Computed values

* Sc₂OsRh (111) [Fm3̄m]: PBEsol work function 3.8 eV